## (110) zinc-blende cadmium(II) selenide surface, slab thickness = 6.5 Å
PBEsol results
surface energy σ: 0.37 J/m^2

## cubic BAs in F-43m, (110) surface, 5.1 Å film
PBE results
remark: doubtful: it includes the strain energy of another functional's geometry
surface energy σ: 1.50 J/m^2

## low quartz (silicon(IV) oxide), (0001) surface plane, slab thickness = 5.5 Å
PBEsol results
surface energy σ: 2.39 J/m^2
measured: SiO2 (quartz, P3121): mean surface energy 0.78 J/m² (powder)

## Ti-Pt-Ni-Al compound TiPtNiAl3 in Amm2, no. 38, (010) surface plane, slab thickness = 3.9 Å
SevenNet-l3i5 (machine-learned potential) results
surface energy σ: 1.41 J/m^2

## (11-20) Ge2SiC surface in R3m, no. 160, slab thickness = 7.1 Å
LDA results
surface energy σ: 1.13 J/m^2

## (001) SnGeO4 surface in P2/c, no. 13, slab thickness = 7.6 Å
PBE+D3(BJ) results
remark: doubtful: it includes the strain energy of another functional's geometry
surface energy σ: 1.67 J/m^2

## Ir-Co compound IrCo6 in R-3, no. 148, (10-11) surface plane, slab thickness = 12.5 Å
PBEsol results
surface energy σ: 2.90 J/m^2

## Na-Th compound NaTh3 in Pm-3m, no. 221, (111) surface plane, slab thickness = 11.4 Å
r²SCAN+SOC results
surface energy σ: 0.87 J/m^2

## (110) half-Heusler lithium zinc nitride surface, slab thickness = 10.3 Å
PET-OMAD-S (machine-learned potential) results
surface energy σ: 1.12 J/m^2

## AuAlTe2 (gold aluminum telluride) in P3m1, no. 156, (11-20) surface plane, slab thickness = 4.4 Å
LDA results
remark: doubtful: it includes the strain energy of another functional's geometry
surface energy σ: 0.16 J/m^2

## O3-NaCoO2 in R-3m, (11-20) surface, 8.8 Å film
PW91 results
remark: doubtful: it includes the strain energy of another functional's geometry
surface energy σ: 1.58 J/m^2

## (0001) hcp palladium surface, slab thickness = 6.8 Å
PET-OMAD-S (machine-learned potential) results
surface energy σ: 1.46 J/m^2
measured: Pd (fcc, Fm-3m): mean surface energy 2.1 J/m²

## TaWN2 in P-6m2, (11-20) surface, 8.7 Å film
r²SCAN+SOC results
remark: doubtful: it includes the strain energy of another functional's geometry
surface energy σ: 2.29 J/m^2

## (001) NaCl-type hafnium(IV) carbide surface, slab thickness = 18.4 Å
PBEsol results
surface energy σ: 1.97 J/m^2
measured: HfC (phase not stated): mean surface energy 1.825 J/m² (1773 K, multiphase equilibrium)

## CoMn in R-3m, (10-10) surface, 4.9 Å film
PBEsol results
remark: doubtful
surface energy σ: 3.49 J/m^2

## CaBe2As2 (calcium beryllium arsenide) in P-3m1, no. 164, (11-20) surface plane, slab thickness = 7.6 Å
LDA results
surface energy σ: 0.86 J/m^2